Crystal, Symmetry, System, Functional, Typical d_NN(Ge–Ge) [Å], Typical nearest-neighbor distance from Ge to Cu [Å], Typical d_NN(Cu–Cu) [Å]
Cu, Fm-3m, "randomly placed Ge atoms on Cu sites, 5.8 per 100 lattice sites", GGA-PBEsol, 3.33, 2.51, 2.51